{"formula": "ordered Al0.5Ga1.5O3", "sg": "Cm", "xc": "DFT-PBE", "density [g/cm3]": 5.162, "average nearest-neighbor distance ⟨dNN⟩ [Å]": 1.852, "lattice constant a [Å]": 12.37, "b-axis length [Å]": 3.053, "unit-cell parameter c [Å]": 5.821, "conventional unit cell angle β [degrees]": 103.5}
{"formula": "Hg2Cd2SeTe3", "sg": "Pmmm", "xc": "DFT-r2SCAN", "density [g/cm3]": 8.354, "average nearest-neighbor distance ⟨dNN⟩ [Å]": 2.962, "lattice constant a [Å]": 4.243, "b-axis length [Å]": 5.977, "unit-cell parameter c [Å]": 8.527, "average Hg-site bond length (6 nearest neighbors) [Å]": 3.002}
{"formula": "Mn3Ni3Cd2C2", "sg": "P4mm", "xc": "DFT-PBE", "density [g/cm3]": 8.181, "average nearest-neighbor distance ⟨dNN⟩ [Å]": 2.096, "lattice constant a [Å]": 3.915, "unit-cell parameter c [Å]": 7.811, "average Mn-site bond length (2 nearest neighbors) [Å]": 1.960}
{"formula": "PbMnCl6", "sg": "Pmma", "xc": "rVV10", "density [g/cm3]": 3.694, "average nearest-neighbor distance ⟨dNN⟩ [Å]": 2.597, "lattice constant a [Å]": 6.443, "b-axis length [Å]": 10.76, "unit-cell parameter c [Å]": 6.159, "average Mn-site bond length (6 nearest neighbors) [Å]": 2.440}
{"formula": "Lu2AlGaO6", "sg": "Cm", "xc": "DFT-PBEsol", "density [g/cm3]": 7.485, "average nearest-neighbor distance ⟨dNN⟩ [Å]": 1.957, "lattice constant a [Å]": 12.32, "b-axis length [Å]": 3.124, "unit-cell parameter c [Å]": 6.556, "conventional unit cell angle β [degrees]": 107.4}
{"formula": "HfAgGe", "sg": "I4/mmm", "xc": "DFT-PBEsol", "density [g/cm3]": 11.32, "average nearest-neighbor distance ⟨dNN⟩ [Å]": 2.688, "lattice constant a [Å]": 3.844, "unit-cell parameter c [Å]": 14.26, "average Ag-site bond length (12 nearest neighbors) [Å]": 2.871}
{"formula": "ordered Sn0.75Ge0.25O2", "sg": "P3m1", "xc": "DFT-PBE", "density [g/cm3]": 2.826, "average nearest-neighbor distance ⟨dNN⟩ [Å]": 1.846, "lattice constant a [Å]": 6.122, "unit-cell parameter c [Å]": 10.08, "average Ge-site bond length (4 nearest neighbors) [Å]": 1.752}
{"formula": "LiAgPtSn", "sg": "F-43m", "xc": "DFT-PBEsol", "density [g/cm3]": 10.89, "average nearest-neighbor distance ⟨dNN⟩ [Å]": 2.768, "lattice constant a [Å]": 6.393, "average Ag-site bond length (8 nearest neighbors) [Å]": 2.768}